Crystal  Symmetry  Functional  Total magnetic moment per atom [μ_B/atom]
ordered Hf1.5Zr0.5C  R-3m  r²SCAN  0.00
Li2TeCl6  P-31m  r2SCAN+rVV10  0.00